Simulation summary

optB88-vdW//rev-vdW-DF2 gives adsorbed ZnI on Cu(111) (remark: the same calculation in rev-vdW-DF2 missed its lab check; some starts fell apart, so it may be short-lived) a reaction energy of formation from solid zinc, gaseous HI and gaseous H2 of -1.62 eV. ωB97X-D3(BJ) predicts that the bimolecular gas-phase exchange SiF4 + SiH2Cl2 → SiClF3 + SiH2ClF has a newly formed Si–Cl bond distance in product 1 of 2.00 Å, a MBO of the newly formed Si–Cl bond in product 1 of 1.28, a charge on Si in the first product from Hirshfeld population analysis of 0.59 e, a length of the new silicon–fluorine bond in the second reaction product of 1.59 Å, a Mayer bond index for the Si-F bond formed in the second product of 1.11 and a Si Hirshfeld charge (product 2) of 0.44 e. DD-PBE0 gives an interstitial H2 molecule in amorphous In-Ga-Zn oxide (In:Ga:Zn = 4:1:1) (mean over sites beside voids) (remark: a learned potential made the glass; not checked against measurements) a minimum ΔE‡ for H2 → M–H + OH in one hop (charge state 0) of 0.53 eV and a minimum Ea for one intersite jump of H2 (q = 0) of 0.95 eV. r²SCAN+rVV10 predicts that the reaction O-MoF5* + H2O → O-MoF4(OH)* + HF (co-reactant's ligand exchange; following O-H* + MoF6 → O-MoF5* + HF; the grafted Mo is bonded to one O of the surface) on hydroxylated α-Al2O3(0001), with 15.3 bridging OH per nm² (1.37 nm² cell) (remark: not checked against measurements; other bonds change too) has an energy of reaction between isolated reactants and isolated products of -0.46 eV and a desorption energy of the gaseous product of 0.20 eV. r²SCAN+rVV10 gives the reaction Zr(acac)2* + 2 F* → Zr vacancy + ZrF2(acac)2(g) at a top Zr atom (originally bonded to 6 F) on amorphous ZrF4 (1.39 nm² cell) (remark: not checked against measurements; a state may be metastable; crowded by its periodic images; one site of one small amorphous model) an energy to desorb the etch product of 3.80 eV. LAK on r²SCAN geometries gives Si3Ge in the P-4m2 structure with phosphorus substituting for 12.5% of the germanium (1.5×10²¹ dopant atoms per cm³) (ordered alloy, periodically repeated neutral dopants, lattice constants fixed at the undoped r2SCAN values, no SOC) (remark: not checked against measurements) an impurity scattering potential for electrons (rms matrix element times cell volume) at q = 1.14 Å⁻¹ and 0.20 eV from the conduction band edge of 26 eV Å³. scalar-relativistic r²SCAN predicts that an isolated pair of neutral Y and I atoms (lowest electronic state found) has an energy of the highest occupied orbital at an internuclear distance of 0.8 Å of -3.54 eV, an energy of the highest occupied orbital at an internuclear distance of 0.9 Å of -3.31 eV, an energy of the highest occupied orbital at an internuclear distance of 1 Å of -2.95 eV, an energy of the highest occupied orbital at an internuclear distance of 1.1 Å of -2.53 eV, an energy of the highest occupied orbital at an internuclear distance of 1.2 Å of -3.29 eV and an energy of the highest occupied orbital at an internuclear distance of 1.3 Å of -3.20 eV. HSE06 hybrid DFT gives Cr on Ge's site in zinc-blende GeSi (F-43m) (ordered model, neutral, 2 unpaired electrons) (remark: from a small supercell, whose images affect the defect strongly) an isotropic on-site force constant of Cr of 9.9 eV/Å². DD-RSH-CAM predicts that Sc on Ga's site in ZnInGaO4 (R3m) (remark: this charge state isn't settled) has a dNN(Sc–O) at q = +2 of 1.92 Å, a Sc off-site displacement, q = +2 of 0.34 Å, a dNN(Sc–O) at q = +1 of 1.99 Å, a Sc off-site displacement, q = +1 of 0.00 Å, a dNN(Sc–O) at q = 0 of 1.99 Å and a Sc off-site displacement, q = 0 of 0.02 Å. HSE06 on r²SCAN+rVV10 geometries gives an isolated slab with 6 metal-atom layers built from bulk P21/c Hf0.5Zr0.5O2 in the (100) orientation (Hf/Zr alternating plane by plane, εxx = εyy = +1.5%, unpassivated) (remark: not checked against measurements) a surface formation energy (mean of both faces, relative to the equally strained crystal) of 1.66 J m⁻², a ΔE vs. unstrained bulk m-phase (P21/c) of 508.1 meV per cation, an energy of the corresponding bulk at the same strain with respect to unstrained monoclinic (P21/c) bulk of 19.8 meV per cation and a magnitude of the vacuum potential step across the slab of 0.00 eV. PBEsol on HSE06 geometries predicts that a regular Si-Si bond with added H (charge +1; 1.2 Å into the Si from the interface; nearest its centre are H at 0.1 Å, Si at 1.7 Å and Si at 1.7 Å) in a stack of nitrided SiO2 on Si(001) (remark: atoms' shifts narrowly missed their lab check; one small model of the interface) has a change in initial-state Si 2p binding energy caused by the defect at one atom 3.2 Å from its centre of 0.53 eV, a change in initial-state Si 2p binding energy caused by the defect at one atom 3.3 Å from its centre of 0.46 eV, a change in initial-state Si 2p binding energy caused by the defect at one atom 3.4 Å from its centre of 0.46 eV, a change in initial-state Si 2p binding energy caused by the defect at one atom 3.5 Å from its centre of 0.52 eV, a change in initial-state Si 2p binding energy caused by the defect at one atom 3.8 Å from its centre of 0.37 eV and a change in initial-state N 1s binding energy caused by the defect at one atom 4.0 Å from its centre of 0.41 eV. HSE06-D3(BJ)//r²SCAN+rVV10 predicts that the etch step (*Si)Si(OH)3 → *Si(OH) + Si(OH)2(g) (Si(OH)2 leaving) on slab of Si(111) whose top-layer atoms are each capped with one H (1.15 nm² slab model) (remark: r2SCAN+rVV10 missed its lab check on barriers; a lower path may exist; the products lie above the transition state; the saddle covers only part of the step) has a forward barrier height ΔE‡ of 1.96 eV and an overall activation barrier including desorption (largest uphill energy difference from any state to a later one) of 2.36 eV. ωB97M-V//ωB97X-D3(BJ) predicts that the reaction HfH3Cl(g) + e⁻ → HfH2Cl⁺(g) + H⁻(g) + e⁻ (remark: not checked against measurements) has a thermochemical onset at 0 K of 10.01 eV. DFT-LDA predicts that the 4-formula-unit perovskite SrTiO3 cell containing 2 Nd in place of Sr and 1 vacant Sr site (lowest-energy configuration found, zero stress, space group Cm, pseudocubic axes with a ≤ b ≤ c) (remark: not checked against measurements) has a lattice constant a of 3.782 Å, a lattice constant b of 3.830 Å, a cell parameter along the c axis of 3.836 Å, a cell volume divided by the number of formula units of 55.57 Å3, a mean bridging-anion bond angle between neighbouring octahedra of 162.0 deg and a largest departure of a unit-cell angle from 90° of 0.1 deg. transition-state theory on r²SCAN+rVV10 gives Mo(CO)6 adsorbed on a full inhibitor layer of 1-octanethiol (bound by OctSH → C8H17S* + ½ H2; 5.9 per nm²) on clean Mo(110) surface (1.54 nm² surface unit cell, gas-phase pressure of 10 Pa) (remark: not checked against measurements; with estimated vibrations) a base-10 logarithm of the equilibrium fractional coverage of the intact adsorbate at 250 °C, without reactions of -9.7. optB88-vdW//rev-vdW-DF2 gives the elementary reaction Ta(CH3)3Cl2* + H* → Ta(CH3)2Cl2* + CH4* on ε-TaN(10-11) with N termination (remark: this method puts whole depositions too far uphill) an energy of reaction with all species adsorbed separately of -0.22 eV. DFT-LDA gives charge-compensated wurtzite Al0.75Sc0.25N with 2.08% of the cation sites and 2.08% of the N sites vacant (σ = 0, single SQS configuration, Al35Sc12N47) a piezoelectrically stiffened longitudinal sound velocity along the c axis of 8.60 km/s. ωB97M-V//ωB97X-D3(BJ) predicts that the product complex of the gas-phase reaction Ru(dmpd)2 + Si(NH2)4 → Ru(NHSi(NH2)3)(dmpd) + Hdmpd (singlet; second reactant: a molecular model of an amino group; surface modeled: silicon nitride; Hdmpd: 2,4-dimethyl-1,3-pentadiene, dmpd: 2,4-dimethylpentadienyl) (remark: not checked against measurements) has a relative enthalpy at 298 K (vs. separated reactants) of 65.3 kJ/mol. r²SCAN+rVV10 on rescaled rev-vdW-DF2 geometries gives a single S-for-Al substitution 4.4 Å under the mixed Al–Ir termination of IrAl(110) (remark: the same calculation in rev-vdW-DF2 missed its lab check on pure metals) a substitution energy ΔE_sub (S reservoir: H2S gas minus H2, Al reservoir: solid Al) of 4.86 eV. r²SCAN+rVV10 + harmonic transition-state theory on rescaled r²SCAN geometries and vibrations gives diffusion of interstitial F in Pt (Fm-3m) (at 1 bar F2, assuming a dilute solution and no compound formation) (remark: not checked against measurements; run without spin, though r2SCAN would give the crystal moments) a common logarithm of the permeability coefficient in atoms per metre per second at 100 °C of -23.0, a common logarithm of the permeability coefficient in atoms per metre per second at 400 °C of -4.5 and a common logarithm of the permeability coefficient in atoms per metre per second at 800 °C of 4.2. rev-vdW-DF2 predicts that cyclo[C(CH(CH3)2)CH(O)CHC(CH3)CHCH] adsorbed on Ru(0001) has a net Bader charge of the adsorbate of -0.77 e, a work-function difference between the surface with and without the adsorbate, one adsorbate per 1.59 nm² of -0.92 eV and a wavenumber of the stiffest harmonic adsorbate mode of 3034 1/cm. r²SCAN-D4//ωB97X-D3(BJ) gives the gas-phase dissociative ionization e⁻ + TaCl5(PH3) → TaCl5⁺ + PH3 + 2 e⁻ (remark: not checked against measurements) a thermochemical onset at 0 K of 10.67 eV. PBE0-D3(BJ)//ωB97X-D3(BJ) gives the dissociative attachment process e + BH2(OH) → H + BH(OH)⁻ in the gas phase (remark: not checked against measurements) a thermochemical onset at 0 K of 4.30 eV. r²SCAN+rVV10 gives (Ga, Ta) co-doped monoclinic ZrO2 (P21/c) with 3.12% Ga and 3.12% Ta on the cation sites (σ = 0, single SQS configuration, Zr30GaTaO64) (remark: not checked against measurements) a Hill bulk modulus, BH of 171 GPa and a shear modulus (Voigt–Reuss–Hill average) of 90 GPa. DFT-LDA gives wurtzite AlN with Ca on 8.33% of the cation sites and Zr on 8.33% of the cation sites ((0001) film at +2% biaxial strain, one quasi-random Al40Ca4Zr4N48 cell) (remark: not checked against measurements) an a of 3.253 Å and a unit-cell edge c of 4.908 Å. transition-state theory on r²SCAN+rVV10 predicts that the reaction HfCp(OMe)3 → Hf(C5H5)(OMe)2* + OMe* (HfCp(OMe)3 = (cyclopentadienyl)trimethoxohafnium) at a full inhibitor layer of bis(dimethylamino)dimethylsilane (bound by SiMe2(NMe2)2 → SiC4H12N* + C2H6N*; 1.3 per nm²) on clean W(110) surface (1.48 nm² surface unit cell, gas-phase pressure of 10 Pa) (remark: not checked against measurements; a spectator ligand has slipped on or left its metal; an unconfirmed saddle; the inhibitors move aside, over an unknown barrier; the product can fall back, so it assumes a further step that takes 1 s; with estimated vibrations) has a log10 of the net rate per site in s⁻¹ at 150 °C, for this reaction in the absence of competing ones of -28.4, a log10 of the net rate per site in s⁻¹ at 250 °C, for this reaction in the absence of competing ones of -26.6 and a log10 of the net rate per site in s⁻¹ at 350 °C, for this reaction in the absence of competing ones of -25.4. r²SCAN+rVV10//rev-vdW-DF2 gives the reaction 8 Al(CH3CH(CH2)CH3)3(g) + 1/2 [Ta(CH3O)5]2(g) → Al3Ta(s) + 5 Al(CH3CH(CH2)CH3)2(CH3O)(g) + 14 CH3C(CH2)CH3(g) + 7 H2(g) (remark: this method missed its lab check, putting depositions too far uphill) a ΔEel for the reaction of 10.14 eV, a ΔG at 200 °C with each gas at 1 bar of -4.50 eV, a ΔG at 300 °C with each gas at 1 bar of -7.12 eV and a ΔG at 400 °C with each gas at 1 bar of -9.75 eV. r²SCAN+rVV10//rev-vdW-DF2 gives surface-bound CH2N on (10-11)-oriented hexagonal MoSi2 with silicon termination (remark: the same calculation in rev-vdW-DF2 missed its lab check) an energy of formation from CH4(g), NH3(g) and H2(g) of 0.99 eV. ωB97X-D3(BJ) gives the entrance-channel complex of the gas-phase MoOCl3 + NH3 → Mo(NH2)(OH)Cl3 addition (spin multiplicity 2) a S − ΣS(free reactants) at 298 K, 1 bar of -156.6 J/(mol K), a sum of Hirshfeld atomic charges Σq over the fragment from reactant 1 of -0.28 e and a total spin population on the atoms of the first reactant of 0.99. ωB97M-V/SMD//B3LYP-D4 with 12 explicit outer waters plus a DLPNO-CCSD(T) correction found without them gives the reaction [SbCl4(H2O)]⁻ + Cl⁻ ⇌ [SbCl5]²⁻ + H2O in aqueous solution (remark: the same calculation in ωB97M-V/SMD missed its lab check; the method's mean absolute error on like measurements is 2.3 log units) a log10 of the stability constant at 25 °C of -1.7. ωB97M-V/C-PCM//B3LYP-D4 predicts that the aqueous cleavage of the Y-O bond of Y(OH)2(H2O)-OSi(OH)3 (a cluster model of a silicate of Y) by acid hydrolysis with H3O⁺ (3 further explicit waters, etchant at 1 mol/L, hydrolysis) (remark: this method missed its lab check; the metal has fewer neighbors than in many solids, so may react far more easily than its film; the metal may hold too few waters; ωB97M-V's barriers on metals are below measured ones; forms with a further bridge, which can be much lower, were left out) has a Gibbs energy of activation at 25 °C taken as the largest increase from the reactants or any preceding minimum of 45.6 kJ/mol and a per-bond log10 TST rate (rate in s⁻¹) for 1 M etchant at T = 25 °C of 4.8. ωB97M-V//PBE0-D3(BJ) gives the gas-phase reaction Ta2Br10 → 2 TaBr5 (remark: not checked against measurements) a heat of dissociation at 298 K of 60.8 kJ/mol.